With PET-OMat-S (machine-learned potential), we obtain for platinum telluride (PtTe2) (#164) (biaxially strained by +2% in the (0001) plane) an energy relative to the unstrained structure of 8.835 meV/atom and a mean biaxial stress (tension positive) of 2.678 GPa.
Calculations on SnGe3Se2Te2 (Pm) (+2.25% shear strain between [010] and [001]) with rev-vdW-DF2 yield an energy relative to the unstrained structure of 0.697 meV/atom and a τ of 0.276 GPa.
With r²SCAN, we obtain for thortveitite-type In2Si2O7 (uniaxial strain ∥ [001]: -0.8%) an energy relative to the unstrained structure of 0.510 meV/atom and a tension-positive uniaxial stress of -1.224 GPa.
Calculations on the Ta-Mn-Pd compound Ta2MnPd9 (#139) (uniaxial strain ∥ [100]: +1.2%) with MACE-MPA-0 (machine-learned potential) (remark: not the ground state) yield an energy relative to the unstrained structure of 1.665 meV/atom and a tension-positive uniaxial stress of 2.789 GPa.
Calculations on Sr3Al3Si2SbO14 (P321) (-1.5% biaxial strain in the (0001) plane) with r²SCAN yield an energy relative to the unstrained structure of 3.779 meV/atom and a mean biaxial stress (tension positive) of -2.936 GPa.
With HSE06, we obtain for the Ru-Al compound RuAl2 (#139) (biaxially strained by +0.75% in the (100) plane) an energy relative to the unstrained structure of 1.540 meV/atom and a mean biaxial stress (tension positive) of 2.674 GPa.
With rev-vdW-DF2, we obtain for Hf2SnS5Se (#156) (biaxially strained by +3% in the (0001) plane) (remark: doubtful: two programs disagree under rev-vdW-DF2) an energy relative to the unstrained structure of 18.24 meV/atom.
Calculations on MnFeSn (Pnma) (-1.2% biaxial strain in the (001) plane) with MACE-MPA-0 (machine-learned potential) yield an energy relative to the unstrained structure of 3.084 meV/atom and a mean biaxial stress (tension positive) of -2.690 GPa.